{"formula": "free-standing (001) slab of polar orthorhombic (Pca21) HfO2 with 6 cation layers", "case": "polar c axis, Cl⁻ adsorption on the positive face and H⁺ adsorption on the negative face, 1 of each per 26 Å² surface cell", "xc": "one-shot HSE06 on r2SCAN+rVV10 orbitals and geometries", "remark": "not checked against measurements", "surface energy (mean of both faces, relative to the crystal and free HCl at 0 K) [J/m^2]": 1.18, "energy with respect to the bulk monoclinic (P21/c) phase and isolated HCl at 0 K [meV per cation]": 392.1, "relative energy of the parent bulk polymorph, referenced to bulk monoclinic P21/c [meV per cation]": 71.9}
{"formula": "vacuum-separated Hf0.5Zr0.5O2 (111) slab containing 5 cation planes and constructed from the nonpolar orthorhombic structure (space group Pbcn)", "case": "bare slab biaxially strained by +1.5%, Hf and Zr on alternating cation planes, indices based on a 4.9 × 5.7 × 5.2 Å unit cell", "xc": "one-shot HSE06 on r2SCAN+rVV10 orbitals and geometries", "remark": "not checked against measurements", "surface energy (mean of both faces, relative to the equally strained crystal) [J/m^2]": 1.28, "total energy minus that of the strain-free bulk P21/c structure [meV per cation]": 495.1, "energy of the bulk counterpart under the same strain above the strain-free bulk P21/c phase [meV per cation]": 96.2}
{"formula": "vacuum-separated ZrO2 (110) slab containing 6 cation planes and constructed from the tetragonal structure (space group P42/nmc)", "case": "reference cell for hkl: 3.6 × 3.6 × 5.2 Å, O → NH substitutions per face: 2 per 26 Å²", "xc": "r2SCAN on r2SCAN+rVV10 geometries", "remark": "not checked against measurements; it may have no barrier to the lower form; only metastable", "surface energy (mean of both faces, relative to the crystal and free NH3 and H2O at 0 K) [J/m^2]": 3.03, "energy with respect to the bulk monoclinic (P21/c) phase and isolated NH3 and H2O molecules at 0 K [meV per cation]": 912.8, "E_sub per O replaced by NH (referenced to the clean slab, NH3 consumed, H2O formed, negative if favored) [eV]": 0.952}